| formula | system | theory | remark | E(q = -1, Req of q = 0) − E(q = -1, Req of q = -1) [eV] | Huang–Rhys factor S for relaxation in charge state -1 from the geometry of charge state 0 |
|---|---|---|---|---|---|
| anatase (titanium dioxide) | vanadium replacing Ti, net spin moment: 1 μB for charge 0, 2 μB for charge -1 | r2SCAN | from an extrapolated curve; such values missed their lab check | 0.56 | 10 |